Computed values

| Compound | Symmetry | System | Functional | Remark | Result |
|---|---|---|---|---|---|
| reaction Si2H6* → 2 SiH3* on Si-terminated C49-TiSi2(021) (axes a < c < b) | - | - | harmonic transition-state theory on RPBE//rev-vdW-DF2 | the path may rise further; only an estimate, as no saddle converged; further bonds break past the saddle | log10 of the backward rate constant in s⁻¹ (300 °C, per site at unit coverages) 0.3; log10 of the reaction probability per collision from the gas (300 °C) -8.7 |
| α-cristobalite SiO2(101) with 4.9 single silanols per nm² | - | etch step (*O)3SiH + HF(g) → (*O)2SiHF + *OH (HF breaking the Si-O back bond), 1.63 nm² cell | RPBE//r2SCAN+rVV10 | not checked against measurements | adsorption energy before reaction (negative if bound) -0.39 eV; reaction energy (from the separated reactants to the product) 0.53 eV; reaction energy (from the separated reactants to the product, at the best site found) -0.07 eV |
| 2H-MoS₂ | - | chlorine on the sulfur site adjacent to interstitial hydrogen, 2H polytype, at the measured lattice, charge 0, Cs symmetry, local vibrational mode: the highest of 5, mainly a stretch of Mo-H | PBEsol | - | harmonic wavenumber 2037 cm-1 |
| gaseous GaMe(OSiH3) | - | name: methyl(siloxo)gallium | binary-encounter-Bethe (BEB) theory on Hartree-Fock orbitals with an ωB97M-V threshold | not checked against measurements | peak total electron-impact ionization cross section 11.2 Å²; electron energy at the peak of the ionization cross section 74 eV |
| zincite (ZnO) | - | rhenium on the zinc site | DD-RSH-CAM | this charge state isn't settled | distance from the Re atom to its nearest neighbour, O (charge +2) 1.85 Å; displacement of the Re atom from the lattice site (charge +2) 0.34 Å |
| gas-phase reaction CH3CH2CH2N(CH3)CH3 → CH3CH2CH2 + N(CH3)2 | - | - | a collision-limit estimate on PBE0-D3(BJ) with Lindemann falloff | not checked against measurements | log10 of an upper bound on the rate constant in s⁻¹ (300 °C, in 100 Pa of N2) -7.6 |
| Si(110):H (1 H per top Si) | - | etch step (*Si)(*SiH)SiCl2 + HCl(g) → (*Si)SiCl3 + *SiH2 (HCl breaking the Si-Si chain bond; once the site has reacted with 1 HCl), A_cell = 1.25 nm² | HSE06-D3(BJ)//r2SCAN+rVV10 | its k-points omit Γ, so the gap may be too wide | calculated gap of the thin slab with its surface states (before the step) 2.47 eV; highest occupied level of the slab (before the step, relative to vacuum) -5.81 eV; lowest unoccupied level of the slab (before the step, relative to vacuum) -3.34 eV; calculated gap of the thin slab with its surface states (at the transition state) 2.12 eV; calculated gap of the thin slab with its surface states (with the products adsorbed) 2.11 eV |
| the gas-phase dissociative electron attachment e⁻ + SiMe3(dmae) → SiMe2(dmae)⁻ + CH3 | - | dmae: 2-dimethylaminoethoxo | B2GP-PLYP-D3(BJ)//ωB97X-D3(BJ) | not checked against measurements | thermochemical threshold energy at 0 K 2.99 eV |
| β-LiSn | No. 141 | r2SCAN lattice parameters and atomic positions | r2SCAN + Boltzmann transport with a constant relaxation time | this method missed its lab check on Hall coefficients for a constant mean free path | ordinary weak-field Hall coefficient at 295 K (negative if electron-like) (field along a) 8.20 ×10⁻¹⁰ m³/C; ordinary weak-field Hall coefficient at 295 K (negative if electron-like) (field along c) 3.24 ×10⁻¹⁰ m³/C; ordinary weak-field Hall coefficient at 295 K (negative if electron-like) (averaged over directions) 6.55 ×10⁻¹⁰ m³/C |
| substitutional carbon on the selenium sublattice of an unsupported 2H-WSe₂ monolayer at 2% tensile biaxial strain | - | - | r2SCAN+rVV10 | not checked against measurements | formation energy when neutral (from graphite and solid Se) 3.19 eV |
| amorphous TiO₂ with 4.1 OH/nm² | - | bis(ethylcyclopentadienyl)ruthenium adsorbed on a full inhibitor layer of acetylacetone (enol) (bound by Hacac + OH* → C5H7O2* + H2O; 2.0 per nm²), less one molecule per cell,, 10 Pa gas pressure, 1.46 nm² cell | transition-state theory on r2SCAN+rVV10 | not checked against measurements; one patch of a glass that a learned potential made; with estimated vibrations | log10 of the equilibrium fractional coverage by the intact molecule, ignoring reactions (250 °C) -5.8 |
| reaction MoBr* + H* → Mo* + HBr* on Mo/N-terminated β-Mo2N(001) | - | - | RPBE//rev-vdW-DF2 | the program warned about an electronic state; probably too high; no saddle, and the path may rise further | energy of the proposed path's top above the separately adsorbed reactants 2.69 eV |